DFT results

Within PET-OMAD-S (machine-learned potential), ordered In0.5Al1.5NSb (No. 160) is found to have a lowest zone-centre optic mode frequency (negative when imaginary) of 17.69 1/cm.
CaHgIn2F10 (No. 2) was studied in SevenNet-0 (machine-learned potential), where its lowest zone-centre optic mode frequency (negative when imaginary) equals 53.16 1/cm.
Within DFT (r2SCAN), A15 V3Au (No. 223) ((110)-plane biaxial strain: +1.6%) is found to have a lowest zone-centre optic mode frequency (negative when imaginary) of 76.53 1/cm.
CaAlF6 (No. 225) (-0.75% uniaxial strain parallel to [111]) was studied in PET-MAD-S 1.6 (machine-learned potential), where its lowest zone-centre optic mode frequency (negative when imaginary) equals -48.18 1/cm.
Within DFT (r2SCAN), YGaCO (R-3m) (-3% uniaxial strain along [1-100]) is found to have a lowest zone-centre optic mode frequency (negative when imaginary) of 90.78 1/cm, a mean electronic dielectric constant ε∞ of 7.472 and a mean long-wavelength refractive index of 2.733.
Within PET-OMat-S (machine-learned potential), tetragonal silicon disulfide (+1% uniaxial strain parallel to [100]) is found to have a lowest zone-centre optic mode frequency (negative when imaginary) of 106.2 1/cm.
InBiSe2 (No. 160) was studied in optB88-vdW, where its lowest zone-centre optic mode frequency (negative when imaginary) equals 48.57 1/cm.
Within HSE12s, BaMg2Ag2 (I4/mmm) is found to have a lowest zone-centre optic mode frequency (negative when imaginary) of 75.85 1/cm.
Within PET-OMat-S (machine-learned potential), AlNbMo4 (No. 164) is found to have a lowest zone-centre optic mode frequency (negative when imaginary) of 142.9 1/cm.
Within PET-OMat-S (machine-learned potential), FeSnF6 (No. 148) is found to have a lowest zone-centre optic mode frequency (negative when imaginary) of 79.67 1/cm.
Within DFT (PBEsol), ordered Si0.5Ge0.5O2 (No. 119) is found to have a lowest zone-centre optic mode frequency (negative when imaginary) of 256.9 1/cm, a mean κ_lat (T = 300 K) of 33.33 W/m·K, a basal-plane (⊥ c) lattice thermal conductivity at room temperature of 34.03 W/m·K, a c-axis phonon thermal conductivity κph at room temperature of 31.92 W/m·K and an isotopically pure lattice thermal conductivity κ_pure at room temperature, averaged over x, y and z of 34.16 W/m·K.
Within r2SCAN+rVV10, hexagonal GeSb4Te7 (P-3m1) is found to have a lowest zone-centre optic mode frequency (negative when imaginary) of 11.24 1/cm.
V4NbC4 (No. 87) was studied in PET-OMAD-S (machine-learned potential), where its lowest zone-centre optic mode frequency (negative when imaginary) equals 170.2 1/cm.
Within DFT (r2SCAN), Ta3Tl (No. 123) (under an applied pressure of 1.5 GPa) is found to have a lowest zone-centre optic mode frequency (negative when imaginary) of 109.2 1/cm.
Within HISS, Al2P (No. 164) is found to have a lowest zone-centre optic mode frequency (negative when imaginary) of 107.3 1/cm.
HfPt4 (No. 87) was studied in DFT (PBEsol), where its lowest zone-centre optic mode frequency (negative when imaginary) equals 100.1 1/cm.
VPd2Zn (No. 123) (lattice fixed to that of VNi2Zn) was studied in hybrid DFT (HSE06), where its lowest zone-centre optic mode frequency (negative when imaginary) equals 144.1 1/cm.
Within PET-OMat-S+D3(BJ) (machine-learned potential), Cs2AgAuTe2 (No. 187) (+0.5% uniaxial strain parallel to [0001]) is found to have a lowest zone-centre optic mode frequency (negative when imaginary) of 31.24 1/cm.
LiLa2AuO2Se2 (No. 115) was studied in MACE-MPA-0 (machine-learned potential), where its lowest zone-centre optic mode frequency (negative when imaginary) equals 23.84 1/cm.
Sr2AgAuO4 (No. 12) ((100) biaxial strain, ε∥ = +1%, ε⊥ = 0) was studied in DFT (r2SCAN), where its lowest zone-centre optic mode frequency (negative when imaginary) equals 58.56 1/cm.
Sr2ScTaO6 (No. 123) (lattice fixed to that of Ba2ScTaO6) was studied in MACE-MPA-0 (machine-learned potential), where its lowest zone-centre optic mode frequency (negative when imaginary) equals -111.9 1/cm.
LuRu3B (Pm-3m) (on the lattice of HfRu3B) was studied in HISS+SOC, where its lowest zone-centre optic mode frequency (negative when imaginary) equals 141.2 1/cm.
PdAuAgIn (No. 119) ((100)-plane biaxial strain: -1.2%) was studied in DFT (PBEsol), where its lowest zone-centre optic mode frequency (negative when imaginary) equals 93.61 1/cm.
Within hybrid DFT (HSE06), Ti2NbB2 (No. 127) is found to have a lowest zone-centre optic mode frequency (negative when imaginary) of 183.5 1/cm.
WPt3 (No. 221) was studied in DFT (r2SCAN), where its lowest zone-centre optic mode frequency (negative when imaginary) equals 95.89 1/cm.
Within DFT (LDA), wurtzite GaAs (P63mc) (+6.75% shear strain between [0001] and [11-20]) is found to have a lowest zone-centre optic mode frequency (negative when imaginary) of 53.28 1/cm.
ordered K0.5Na0.5AgC2N2 (No. 10) (under an applied pressure of 6 GPa) was studied in hybrid DFT (HSE06), where its lowest zone-centre optic mode frequency (negative when imaginary) equals 31.37 1/cm.
Cs2CaCdSb2 (No. 115) was studied in PET-OMAD-S (machine-learned potential), where its lowest zone-centre optic mode frequency (negative when imaginary) equals 47.13 1/cm, its mean κ_lat (T = 300 K) equals 0.965 W/m·K, its basal-plane (⊥ c) lattice thermal conductivity at room temperature equals 1.177 W/m·K, its c-axis phonon thermal conductivity κph at room temperature equals 0.540 W/m·K and its isotopically pure lattice thermal conductivity κ_pure at room temperature, averaged over x, y and z equals 0.968 W/m·K.
GeF4 (germanium tetrafluoride) (No. 217) (under an applied pressure of 2 GPa) was studied in MACE-MPA-0+D3(BJ) (machine-learned potential), where its lowest zone-centre optic mode frequency (negative when imaginary) equals 129.2 1/cm.
Within DFT (PBEsol), Sr2Na2NiO2Se2 (No. 139) is found to have a lowest zone-centre optic mode frequency (negative when imaginary) of 78.20 1/cm.
ZnGa2GeN4 (I-42m) (+3% biaxial strain in the (001) plane) was studied in DFT (PBEsol), where its lowest zone-centre optic mode frequency (negative when imaginary) equals 175.2 1/cm, its mean κ_lat (T = 300 K) equals 64.58 W/m·K, its basal-plane (⊥ c) lattice thermal conductivity at room temperature equals 63.45 W/m·K, its c-axis phonon thermal conductivity κph at room temperature equals 66.86 W/m·K and its isotopically pure lattice thermal conductivity κ_pure at room temperature, averaged over x, y and z equals 69.84 W/m·K.
BeZnS2 (No. 115) was studied in PET-OMat-S (machine-learned potential), where its lowest zone-centre optic mode frequency (negative when imaginary) equals 144.7 1/cm, its mean κ_lat (T = 300 K) equals 23.82 W/m·K, its basal-plane (⊥ c) lattice thermal conductivity at room temperature equals 26.92 W/m·K, its c-axis phonon thermal conductivity κph at room temperature equals 17.63 W/m·K and its isotopically pure lattice thermal conductivity κ_pure at room temperature, averaged over x, y and z equals 26.03 W/m·K.